Simulation summary

Task: estimate the N12 result for substitutional Ga on the Hf site in HfB₂ (space group P-3m1, #164) (site fraction 1/18) (remark: doubtful: the k-mesh, or the interpolation on it, may be too coarse).
Answer: mean density of states in a window of roughly ±0.4 eV centred on E_F 0.085 states/eV per atom